* sodium disulfide (Cmce): vdW-DF-cx calculated E_gap 1.78 eV
* W4SeTe7 (Pm), +2.4% uniaxial strain along [100], other dimensions held: r2SCAN+rVV10 electron band mass 0.47 mₑ
* IrAlO4 (I4_1md): PBEsol atomic volume 9.7 Å3/atom
* Rb2RuI6 (Fm-3m): PBEsol formation energy per atom -0.89 eV per atom
* BaLuCuS2Te (Cmcm): PET-MAD-S 1.6+D3(BJ) (machine-learned potential) formation energy per atom -1.79 eV per atom
* RuPtNi4Si6 (Pmm2): OFR2 formation energy per atom -0.46 eV per atom
* rock-salt ScN (Fm-3m): PET-OMat-S (machine-learned potential) formation energy per atom -1.97 eV per atom; vs observed: formation enthalpy = -285 kJ/mol (298 K)
* Pb3Sb2O8 (C2/m), -3% equibiaxial strain in (001): rev-vdW-DF2 electron band mass 0.40 mₑ